Computed values

According to ωB97M-V/C-PCM//B3LYP-D4, hydrolytic cleavage of the silicon–oxygen bond of the SiO2 model compound Si(OH)3-OSi(OH)3 by H3O⁺ in aqueous acid (1 further explicit water, etchant at 1 mol/L, associative path) (remark: this method missed its lab check; with so few waters the separated reactants lie too high, so the etchant seems too reactive) has a Gibbs energy barrier at 25 °C (largest rise from the reactants or any minimum reached first) of 73.3 kJ/mol and a log10 of the Eyring rate per bond in s⁻¹ (25 °C, 1 mol/L of etchant) of 0.0.